Calculated properties

MgPd₂Ga in Fm3̄m, neutral Pd-on-Mg antisite defect, vs. pure elements, 32 atoms/cell
functional: DFT (LDA)
remark: doubtful: it includes the strain energy of another functional's geometry
ΔEf: 0.95 eV

Mg3ZrCu4 in R-3m
functional: HISS
computed Eg: 0.00 eV

Cu2Sb-type MnAlGe in P4/nmm
functional: PBEsol+DMFT
largest local d moment surviving at long times in the paramagnet: 1.843 μ_B
largest equal-time local magnetic moment of any d shell: 2.509 μ_B

(010) BaAg₂HfSe₄ surface in I222, slab thickness = 11.4 Å
functional: sX-LDA
electron affinity χ: 4.28 eV

(100) Ni₃Sn surface in I4/mmm, slab thickness = 7.5 Å
functional: hybrid DFT (HSE06)
electron work function: 4.58 eV

(100) TaNb₂C₃ surface in P4/nmm, slab thickness = 7.9 Å
functional: SG4
remark: doubtful
D(E) averaged from about 0.2 eV below to about 0.2 eV above EF: 0.425 states/eV per atom

(110) CdCN₂ surface in I4̄2d, slab thickness = 6.9 Å
functional: r2SCAN+D3(BJ)
ionization energy: 6.18 eV

ZrNbO₄F in P222₁, Ta at the Zr position, sublattice concentration 1/4
functional: DFT (PBEsol)
ΔE_sub: 3.29 eV

NbTi₂Sn₂S₁₀ in C2/m
functional: r2SCAN+D3(BJ)
D(E) averaged from about 0.4 eV below to about 0.4 eV above EF: 0.222 states/eV per atom

La3NiSn in P63/mmc
functional: DFT (PBEsol)
D(E) averaged from about 0.4 eV below to about 0.4 eV above EF: 1.026 states/eV per atom

NbMnCoGa in F-43m
functional: DFT (PBEsol)
cell length a: 5.873 Å

(110) FeCoSb₄ surface in P2/m, slab thickness = 11.2 Å
functional: hybrid DFT (HSE06)
magnetization M: 0.33 Bohr magnetons per atom

Zr₂NbVN₄ in P1
functional: hybrid DFT (HSE06)
D(E) averaged from about 0.4 eV below to about 0.4 eV above EF: 0.171 states/eV per atom

HgMg2S2Se in Cm
functional: GLLB-SC
orientationally averaged effective hole mass (harmonic average): 0.394 m_e

Zn₂HfO₄ in C2/m, Ga at the Zn position, sublattice concentration 1/10
functional: hybrid DFT (HSE06)
computed maximum gap around the Fermi energy: 4.272 eV
computed HOMO-LUMO gap: 0.000 eV

(112̄0) CaAg₂S₂ surface in P3̄m1, slab thickness = 6.2 Å
functional: TM
electron affinity χ: 3.68 eV

(112̄0) Ni₂Ag₂In₅Bi surface in P3m1, slab thickness = 4.5 Å
functional: DFT (LDA)
computed Eg: 0.00 eV

(010) CaHOF surface in Pmn2₁, slab thickness = 11.1 Å
functional: hybrid DFT (HSE06)
specific surface energy: 0.45 J m⁻²

Bi₂Ge₂O₇ in C2/m
functional: hybrid DFT (HSE06)
Bi–neighbour distance averaged over the 6 closest atoms: 2.360 Å

Sr₂MgCu₃As₄ in P4̄m2
functional: DFT (r2SCAN)
cell length a: 4.346 Å
lattice constant c: 10.41 Å

AgCu₂ in Fd3̄m, Au at the Ag position, sublattice concentration 1/8
functional: hybrid DFT (HSE06)
D(E) averaged from about 0.4 eV below to about 0.4 eV above EF: 0.240 states/eV per atom

ordered W₀.₅Mo₀.₅P₁.₂₅As₀.₇₅ in Cm, neutral As vacancy (next to 2 Mo, 1 P and 1 W), 36 atoms/cell
functional: DFT (PBEsol)
D(E) averaged from about 0.4 eV below to about 0.4 eV above EF: 0.360 states/eV per atom

ordered Sc₀.₆₂₅Al₀.₃₇₅N in Pmmm
functional: DFT (r2SCAN)
computed maximum gap around the Fermi energy: 0.733 eV
computed HOMO-LUMO gap: 0.733 eV

Sb₂STe₂ in R3̄m, 2D form, 2 monolayers
functional: r2SCAN+D3(BJ)
ionization energy: 4.92 eV

ScHfMo₄ in F4̄3m, W at the Mo position, sublattice concentration 1/16
functional: hybrid DFT (HSE06)
D(E) averaged from about 0.4 eV below to about 0.4 eV above EF: 0.666 states/eV per atom

GeTe₂ in I4̄, Ga at the Ge position, sublattice concentration 1/10
functional: rev-vdW-DF2
remark: doubtful: it includes the strain energy of another functional's geometry
ΔE_sub: -0.59 eV

Hf2RhNiCu2Al2 in P-4m2, neutral Hf-on-Ni antisite, 32-atom cell
functional: DFT (PBEsol)
D(E) averaged from about 0.4 eV below to about 0.4 eV above EF: 0.609 states/eV per atom

La₈SnSb₃Te₄ in R3̄m, neutral Sb-on-Te antisite defect (site 1 of 2), 32 atoms/cell
functional: DFT (r2SCAN)
D(E) averaged from about 0.4 eV below to about 0.4 eV above EF: 0.358 states/eV per atom

(111) ordered W₀.₅Mo₀.₅ surface in Fd3̄m, slab thickness = 14.5 Å
functional: rev-vdW-DF2
D(E) averaged from about 0.2 eV below to about 0.2 eV above EF: 0.526 states/eV per atom

(101̄0) CoPt₅ surface in P6̄2m, slab thickness = 8.2 Å
functional: DFT (r2SCAN)
magnetization M: 0.79 Bohr magnetons per atom

Ta₂GaC MAX phase, Li at the Ta position, sublattice concentration 1/16
functional: r2SCAN+SOC
D(E) averaged from about 0.4 eV below to about 0.4 eV above EF: 0.301 states/eV per atom

Cd2SnS2Se in P3m1, (11-20) surface, 9.9 Å film
functional: DFT (r2SCAN)
average distance from each atom to its closest neighbor: 2.590 Å
z_max − z_min of the slab's atomic positions: 8.838 Å
shortest nearest-neighbor distance: 2.498 Å